Computed values

HSE predicts that a neutral Mn vacancy defect in LaMn$_2$Al$_2$C in P4/mmm (24-atom cell) has a DOS within ~0.4 eV of E$_F$ of 0.337 states/eV per atom, a spin polarization near E$_F$ of -0.59 %, a net μ$_{spin}$ per cell of 17.39 Bohr magnetons and a largest local magnetic moment (spin contribution) of 3.310 Bohr magnetons.

HISS gives the Au$_5$In$_2$Sb$_2$(11$\bar{2}$0) surface in P$\bar{3}$m1 (4.1 Å film) a work function of 4.84 eV.

r²SCAN gives Au3Cu in R-3m a calculated electronic band gap of 0.00 eV. Measurements on Au3Cu (ordered L1_2, Pm-3m) find a band gap of 0 eV (metallic, no gap).

GGA-PBEsol predicts that the Ta$_2$Pd(010) surface in Fmmm (12.8 Å film) has a specific surface energy of 2.60 J/m2.

optB88-vdW gives a (110) film of MgAgBi (about 12 Å thick) a work function of 4.04 eV.

GGA-PBEsol predicts that a neutral Ga vacancy in GaAl5As2Sb4 in P3m1 (48-atom cell) (remark: doubtful) has a net μ$_{spin}$ per cell of 0.280 Bohr magnetons and a largest local magnetic moment (spin contribution) of 0.034 Bohr magnetons.

r²SCAN+SOC gives the Sc$_3$HfSn$_2$C$_2$(11$\bar{2}$0) surface in P3m1 (8.3 Å film) (remark: doubtful: it includes the strain energy of another functional's geometry) a specific surface energy of 1.79 J/m2.

rVV10 gives ScTeSe$_4$ in C2/m a bulk elastic modulus of 36 GPa.

TM gives Sc$_2$NiZn$_3$ in R$\bar{3}$m a DOS within ~0.4 eV of E$_F$ of 0.809 states/eV per atom.

HSE predicts that a neutral Ge vacancy defect (site 1 of 3) in Ti$_3$Nb$_3$Ge$_4$ in Amm2 (40-atom cell) has a DOS within ~0.4 eV of E$_F$ of 0.360 states/eV per atom.

GGA-PBEsol predicts that a neutral N vacancy defect (site 2 of 3) in B$_6$N$_3$P$_2$As in P3m1 (48-atom cell) has a DOS within ~0.4 eV of E$_F$ of 0.092 states/eV per atom.

r²SCAN predicts that the (110) surface of Y3Rh2In in P4/mmm (7.2 Å film) has a mean nearest-neighbour distance of 2.940 angstrom, a separation of the film's two opposite outermost atomic planes of 4.950 angstrom and a minimum distance between any two atoms of 2.753 angstrom.

EV93 gives the Ba$_2$PdPH(010) surface in P2$_1$/m (6.6 Å film) an electron affinity χ of 1.53 eV.

HSE gives La$_8$AsSe$_4$S$_3$ in R$\bar{3}$m a DOS within ~0.4 eV of E$_F$ of 0.398 states/eV per atom.

GGA-PBEsol predicts that a neutral Ga-on-Al antisite defect (4-fold site) in Sr$_2$Au$_4$GaAl$_3$ in P$\bar{4}$m2 (30-atom cell) has a DOS within ~0.4 eV of E$_F$ of 0.447 states/eV per atom.

MS1 gives a neutral O vacancy defect (next to 1 Te and 2 V) in NiTe$_2$V$_2$O$_{10}$ in P$\bar{1}$ (30-atom cell, from the pure elements) (remark: doubtful: it includes the strain energy of another functional's geometry) a formation energy of 3.17 eV.

r²SCAN+rVV10 predicts that the ordered In$_{0.75}$Al$_{0.25}$As(11$\bar{2}$0) surface in P3m1 (10.5 Å film) has a specific surface energy of 0.65 J/m2.

PET-MAD-S 1.6 (machine-learned potential) gives the (100) surface of AgInS2 in Pna21 (10.5 Å film) a specific surface energy of 0.41 J/m2.

GGA-PBEsol predicts that the InGa$_2$Sb$_3$(010) surface in C222$_1$ (9.4 Å film) (remark: doubtful: the cells may differ in a second way, such as a distortion that only some of them made, so their differences needn't come from the stated change) has a specific surface energy of 0.36 J/m2.

DFT-LDA gives a (11-20) film of LaY$_4$Al$_2$ (about 8 Å thick (on the ordered crystal's own axes), with Cd for the outermost Al) a DOS within ~0.2 eV of E$_F$ of 1.186 states/eV per atom.

HSE predicts that P at the vanadium position in tetragonal zircon BiVO$_4$ in I4$_1$/amd (12.5% P) has an a of 7.304 angstrom, a lattice parameter c of 6.380 angstrom, a ⟨d⟩ from the doped site to its 4 NNs of 1.547 angstrom and an atomic volume change ΔΩ/Ω$_0$ of -0.641 %.

GGA-PBEsol gives a (001) film of GeTe2 (about 12 Å thick, with S for the outermost Te) an ionization potential of 5.15 eV.

r²SCAN predicts that a neutral Ga vacancy defect in Al$_3$GaSb$_3$As in R3m (32-atom cell) has an average outward movement of the atoms coordinating the defect site of -0.176 angstrom and a maximum host-atom displacement of 0.229 angstrom.

r²SCAN gives a neutral Ti vacancy defect (site 1 of 2) in ZrTi$_2$GeO$_8$ in Cmm2 (48-atom cell) a net μ$_{spin}$ per cell of 2 Bohr magnetons and a largest local magnetic moment (spin contribution) of 0.724 Bohr magnetons.

r²SCAN+D3(BJ)-ATM gives Mg$_2$RhIn$_3$ in Pmma a DOS within ~0.4 eV of E$_F$ of 0.314 states/eV per atom.

DFT-LDA predicts that a neutral Cl-on-Ga antisite defect in GaCl in C2/m (32-atom cell) has a largest local magnetic moment (spin contribution) of 0.000 Bohr magnetons.

r²SCAN+D3(BJ) gives a sheet of In7GaSe8 in R3m (1 layer) a cleavage energy E$_{cl}$ of 0.27 J/m2.

PET-OMat-S (machine-learned potential) gives the Ni$_5$In$_3$Sn$_2$(110) surface in Cmcm (7.9 Å film) a specific surface energy of 1.18 J/m2.

HSE predicts that Sb substituting for Mo in γ-MoC in P-6m2 (1 in 18) has a substitutional energy of 6.06 eV.

r²SCAN gives ZrHf$_2$Se$_3$S$_3$ in Cm (remark: doubtful) an electron effective mass of 0.58 mₑ.

GGA-PBEsol gives a neutral Ca vacancy defect in CaAuAgIn in F$\bar{4}$3m (32-atom cell) a DOS within ~0.4 eV of E$_F$ of 0.401 states/eV per atom.

r²SCAN+SOC predicts that Bi at the Pt position in fluorite-type PtAl$_2$ in Fm$\bar{3}$m (1 in 16) has a substitutional energy of 3.23 eV.